First-principles data

PBE gives the hexagonal CoFe (11-20) surface (P-6m2, No. 187) (thickness t = 6.2 Å) a mean distance to the closest neighbouring atom of 2.398 Å, a z_max − z_min of the slab's atomic positions of 4.980 Å and a shortest nearest-neighbor distance of 2.361 Å. LDA gives the cubic Cs2SnCl6 (111) surface (Fm-3m, No. 225) (thickness t = 17.3 Å) a mean distance to the closest neighbouring atom of 2.670 Å, a z_max − z_min of the slab's atomic positions of 14.38 Å and a shortest nearest-neighbor distance of 2.423 Å. PBE gives the (11-20) surface of 4H-ZnS (P63mc) (9.6 Å film) a mean distance to the closest neighbouring atom of 2.308 Å, a z_max − z_min of the slab's atomic positions of 7.982 Å and a shortest nearest-neighbor distance of 2.261 Å. PBEsol predicts that the cubic RuSe2 (001) surface (Pa-3, No. 205) (thickness t = 11.9 Å) has a mean distance to the closest neighbouring atom of 2.405 Å, a z_max − z_min of the slab's atomic positions of 10.25 Å and a shortest nearest-neighbor distance of 2.331 Å.